Simulation summary

Calculations on interstitial C paired with Ti substituting for Cu in copper (space group Fm-3m) (108-site cell, d$_{pair}$ = 4.08 Å, 1 host neighbor in common, CN(C–Cu) = 6) with RPBE on rescaled r2SCAN geometries (remark: not checked against measurements) yield a binding energy (positive for attraction) of 0.009 eV.